formula & space group & theory & heat of formation [eV/atom] \\
\hline
BaSb$_2$ & P2$_1$/m & r2SCAN+rVV10 & -0.90 \\